Simulation summary

CsICl2 [R-3m]; r2SCAN+rVV10; calculated bandgap 2.46 eV
NaAlTi2GeO8 [Cm]; r2SCAN; cell volume per atom 10.8 Å3/atom
F–Si–Si–Cl dimers at +1% strain; PBE; energy cost of strain and steric crowding 0.21 eV per dimer; ionisation potential 5.92 eV
BaPtHg [No. 129], (111)-oriented surface; r2SCAN; work function 3.05 eV
HfCl2F2 [I4/mmm]; r2SCAN+rVV10; energy separation to the next band at the valence band maximum 0.00 eV; minimum interband spacing to the next-higher band over near-edge electron states 0.70 eV; minimum splitting between the top two valence bands near the VBM 0.00 eV
layer of AlInAs2 1.4 micrometers thick with 3 × 10¹⁶ dopants per cubic centimeter; VASP (mBJ); V_(BR) 44.3 V; log10 tunnel current at BV -12.8 A/cm²; electron ionisation threshold energy 3.06 eV; drift velocity of electrons at breakdown 0.478 10⁷ cm/s; field at which the hole impact ionization coefficient reaches 10⁴ cm⁻¹ 0.511 MV/cm
YRhZn [No. 62], (101)-oriented surface; r2SCAN+rVV10; work function 4.02 eV
Ra2PdAg [No. 225]; r2SCAN+rVV10; net magnetization 0.00 μ_B/atom